CaPtGaAl2 (I4mm)
functional: HSE06 hybrid DFT
lowest optical-branch frequency at the BZ center (negative for an imaginary mode): 101.9 cm-1

CaGa2Li2Sc (P-3m1), lattice fixed to that of CaScCu2Ga2
functional: MACE-MPA-0 (machine-learned potential)
lowest optical-branch frequency at the BZ center (negative for an imaginary mode): 104.5 cm-1

gamma-titanium monoaluminide (P4/mmm)
functional: HISS
lowest optical-branch frequency at the BZ center (negative for an imaginary mode): 287.8 cm-1

lead diselenide (I4/mcm), under an applied pressure of 1.5 GPa
functional: DFT-LDA
lowest optical-branch frequency at the BZ center (negative for an imaginary mode): -50.64 cm-1

AgFe2IO6 (R3)
functional: r2SCAN meta-GGA
lowest optical-branch frequency at the BZ center (negative for an imaginary mode): 84.46 cm-1

InGaBAlP4 (Pm)
functional: r2SCAN meta-GGA
lowest optical-branch frequency at the BZ center (negative for an imaginary mode): 67.43 cm-1

InOSn3 (Pm-3m), (001) in-plane biaxial strain of +2%, no out-of-plane cell relaxation
functional: HSE06 hybrid DFT
lowest optical-branch frequency at the BZ center (negative for an imaginary mode): -230.5 cm-1

BrSTb (P4/nmm)
functional: PBEsol+U
lowest optical-branch frequency at the BZ center (negative for an imaginary mode): 13.67 cm-1

ZrPtO4 (I41md), on the lattice of TiPtO4
functional: r2SCAN meta-GGA
lowest optical-branch frequency at the BZ center (negative for an imaginary mode): -150.1 cm-1

K2RbErI6 (R3)
functional: GGA-PBEsol
lowest optical-branch frequency at the BZ center (negative for an imaginary mode): 24.04 cm-1

RuSiY (P4/nmm), lattice fixed to that of YFeSi
functional: PET-OMat-S (machine-learned potential)
lowest optical-branch frequency at the BZ center (negative for an imaginary mode): 141.2 cm-1

AsB3PSb (P3m1)
functional: GGA-PBEsol
lowest optical-branch frequency at the BZ center (negative for an imaginary mode): 102.5 cm-1
one-third of the trace of the high-frequency dielectric tensor: 10.28
zero-frequency electronic refractive index (directional average): 3.206

In2GaAlSb4 (I-42m)
functional: r2SCAN meta-GGA
lowest optical-branch frequency at the BZ center (negative for an imaginary mode): 51.05 cm-1
average lattice thermal conductivity at 300 K: 14.59 W m-1 K-1
κ_L perpendicular to c at 300 K: 15.27 W m-1 K-1
c-axis κ_lat at 300 K: 13.23 W m-1 K-1
κ_l,avg (300 K, no isotope scattering): 14.71 W m-1 K-1

AsIn4PSb2 (Pmm2), biaxial ε_∥ = +0.5%, (001) plane
functional: r2SCAN meta-GGA
lowest optical-branch frequency at the BZ center (negative for an imaginary mode): 37.52 cm-1

HSe2Ta (R3m), lattice fixed to that of TaS2H
functional: r2SCAN+D3(BJ)
lowest optical-branch frequency at the BZ center (negative for an imaginary mode): 168.8 cm-1

WCo2Al3 (P4/mmm)
functional: DFT-LDA
lowest optical-branch frequency at the BZ center (negative for an imaginary mode): 98.75 cm-1